Calculated properties

r2SCAN gives Hf1 In1 N4 Zr4 in Cm, no. 8 an average distance from Hf to its 3 nearest neighbors of 2.216 Å and an average distance from Zr to its 3 nearest neighbors of 2.305 Å.